Simulation summary

Formula, Case, Theory, Remark, C_Q(¹⁷O) [MHz], Asymmetry parameter of the nuclear quadrupole interaction
a-InGaZnO4, "O atom (neighbours Ga at 1.87 Å (which has 4 O), In at 2.16 Å (5 O), In at 2.21 Å (5 O), In at 2.36 Å (5 O); 2.32 Å from the defect) at interstitial H (charge -1; as H on metal; nearest metals In at 2.1 Å, In at 2.1 Å, Zn at 2.7 Å, Ga at 2.7 Å and In at 2.7 Å)", DFT (r2SCAN), such values missed their lab check; a learned potential made the glass; usually not the lowest form at this charge, 2.01, 0.44